We ran DFT (r2SCAN) on Hf6CNO (space group P312) (uniaxial ε_[1-100] = -4.5%, ε⊥ = 0) and found that its mean distance to the nearest neighbour is 2.204 Å, its shortest distance from O to its first shell of neighbours is 2.225 Å and its longest distance from O to its first shell of neighbours is 2.289 Å.
When MgNb2O6 (space group C2/m) (on the lattice of MgV2O6) is calculated with DFT-PBEsol, the mean distance to the nearest neighbour is 1.836 Å and the mean distance from the Nb site to its 5 nearest neighbours is 1.930 Å.
When MgSiO3 post-perovskite (space group Cmcm) (+1.12% shear, axes [010] and [100]) is calculated with hybrid DFT (HSE06), the mean distance to the nearest neighbour is 1.837 Å, the shortest distance from O to its first shell of neighbours is 1.788 Å and the longest distance from O to its first shell of neighbours is 1.804 Å.
When SrPdPt2O6 (space group Cmmm) (+4.5% (100) biaxial strain, out-of-plane dimension fixed) is calculated with DFT (r2SCAN), the mean distance to the nearest neighbour is 2.108 Å, the shortest distance from Pd to its first shell of neighbours is 2.089 Å and the longest distance from Pd to its first shell of neighbours is 2.089 Å.
When Co2Al2Si (space group P-3m1) (+2% uniaxial strain along [0001], other dimensions held) is calculated with DFT (r2SCAN), the mean distance to the nearest neighbour is 2.385 Å, the shortest distance from Al to its first shell of neighbours is 2.462 Å and the longest distance from Al to its first shell of neighbours is 2.849 Å.
When ZnGa2Se4 (space group P-42m) (on the lattice of ZnIn2Se4) is calculated with DFT (r2SCAN), the mean distance to the nearest neighbour is 2.510 Å and the mean distance from the Ga site to its 4 nearest neighbours is 2.506 Å.
We ran DFT-PBEsol on NiSi (space group Imma) (on the lattice of NiAl) and found that its mean distance to the nearest neighbour is 2.451 Å and its mean distance from the Si site to its 12 nearest neighbours is 2.568 Å.
We ran hybrid DFT (HSE06) on MgCd3Te4 (space group P3m1) (uniaxial ε_[1-100] = +2%, ε⊥ = 0) and found that its mean distance to the nearest neighbour is 2.843 Å, its shortest distance from Cd to its first shell of neighbours is 2.854 Å and its longest distance from Cd to its first shell of neighbours is 2.865 Å.
We ran hybrid DFT (HSE06) on Ca6Ge2O (space group Fm-3m) (keeping the Ca6Sn2O lattice) and found that its mean distance to the nearest neighbour is 2.650 Å and its mean distance from the Ge site to its 12 nearest neighbours is 3.487 Å.
We ran DFT-PBEsol on Ta7Al (space group Cmmm) (on the lattice of V7Al) and found that its mean distance to the nearest neighbour is 2.550 Å and its mean distance from the Ta site to its first shell of neighbours is 2.687 Å.
When Sr2SiGeO6 (space group P21) is calculated with DFT-PBEsol (remark: doubtful), the mean distance to the nearest neighbour is 1.829 Å.
We ran DFT (r2SCAN) on Ni5Pb (space group Cmmm) (on the lattice of Ni5Ge) and found that its mean distance to the nearest neighbour is 2.397 Å and its mean distance from the Pb site to its 12 nearest neighbours is 2.531 Å.
We ran hybrid DFT (HSE06) on Pb3Nb2O8 (space group R-3m) (keeping the Ba3Nb2O8 lattice) and found that its mean distance to the nearest neighbour is 1.971 Å and its mean distance from the Pb site to its first shell of neighbours is 2.599 Å.
When SiS2 (space group P42/nmc) (keeping the GeS2 lattice) is calculated with r2SCAN+D3(BJ), the mean distance to the nearest neighbour is 2.172 Å and the mean distance from the Si site to its 4 nearest neighbours is 2.172 Å.
When Sc2GaN3 (space group C2/m) (keeping the Sc2InN3 lattice) is calculated with DFT-PBEsol, the mean distance to the nearest neighbour is 2.211 Å and the mean distance from the Ga site to its 6 nearest neighbours is 2.241 Å.
We ran DFT (r2SCAN) on Si3C (space group Imm2) (keeping the Ge3C lattice) and found that its mean distance to the nearest neighbour is 2.094 Å and its mean distance from the Si site to its 4 nearest neighbours is 2.308 Å.
When La2Ru3Pt (space group R-3m) (keeping the La2Ru3Co lattice) is calculated with DFT-PBEsol, the mean distance to the nearest neighbour is 2.799 Å and the mean distance from the Pt site to its 6 nearest neighbours is 2.658 Å.
We ran DFT-PBEsol on Ag2PS3 (space group Imm2) (keeping the Ag2AsS3 lattice) and found that its mean distance to the nearest neighbour is 2.288 Å and its mean distance from the P site to its 4 nearest neighbours is 2.231 Å.
We ran hybrid DFT (HSE06) on SrLaSbS (space group R3m) (keeping the SrLaAsS lattice) and found that its mean distance to the nearest neighbour is 3.022 Å and its mean distance from the Sb site to its 6 nearest neighbours is 3.135 Å.
We ran DFT (r2SCAN) on Co2Si (space group P-62m) (keeping the Pd2Si lattice) and found that its mean distance to the nearest neighbour is 2.477 Å and its mean distance from the Co site to its first shell of neighbours is 2.691 Å.
We ran DFT-PBEsol on Ba2Au3Pb (space group Pmm2) (keeping the Ba2Au3Ge lattice) and found that its mean distance to the nearest neighbour is 2.883 Å and its mean distance from the Pb site to its 3 nearest neighbours is 2.698 Å.
We ran DFT (r2SCAN) on In5P4Sb (space group I-4m2) (-3% (001) biaxial strain, out-of-plane dimension fixed) and found that its mean distance to the nearest neighbour is 2.543 Å, its shortest distance from Sb to its first shell of neighbours is 2.719 Å and its longest distance from Sb to its first shell of neighbours is 2.719 Å.
We ran DFT (r2SCAN) on PbHg4S3Se2 (space group C2/m) (on the lattice of PbCd4S3Se2) and found that its mean distance to the nearest neighbour is 2.767 Å and its mean distance from the Hg site to its 6 nearest neighbours is 2.806 Å.
We ran DFT (r2SCAN) on Na2PbCdCl6 (space group R3) (uniaxial ε_[1-100] = +1.5%, ε⊥ = 0) and found that its mean distance to the nearest neighbour is 2.699 Å, its shortest distance from Na to its first shell of neighbours is 2.750 Å and its longest distance from Na to its first shell of neighbours is 2.898 Å.